DFT results

Task: estimate the GGA-PBEsol result for pyrite iron(II) disulfide in Pa3̄ (under 20 GPa pressure).
Answer: bulk elastic modulus 273 GPa
When FeS2 (pyrite, Pa-3) at ambient pressure is measured, the bulk modulus is 148 GPa (298 K, Drickamer press XRD compression).

Q: What does rev-vdW-DF2 give for silver?
A: The bulk elastic modulus is 98 GPa.
Experimentally, it has a bulk modulus of 100 GPa (fcc, commercial purity).

Q: What does PET-MAD-S 1.6 (machine-learned potential) give for RbN3 in P4/mmm?
A: The bulk elastic modulus is 20 GPa.
When RbN3 (I4/mcm) is measured, the bulk modulus is 24 GPa.

Task: estimate the GGA-PBEsol result for YPS4 in I-4.
Answer: bulk elastic modulus 30 GPa

Task: estimate the PET-OMAD-S (machine-learned potential) result for L12 LuPt₃.
Answer: bulk elastic modulus 190 GPa

Q: What does DFT-LDA give for titanium nitride?
A: The bulk elastic modulus is 321 GPa.
Experimentally, it has a bulk modulus of 288 GPa (rock salt (B1)).

Q: What does PET-OMAD-S (machine-learned potential) give for hexagonal potassium antimonide?
A: The bulk elastic modulus is 12 GPa.

Q: What does PET-OMAD-S (machine-learned potential) give for HfScCo₄Si₄ (hafnium scandium cobalt silicide) in Cmmm?
A: The bulk elastic modulus is 176 GPa.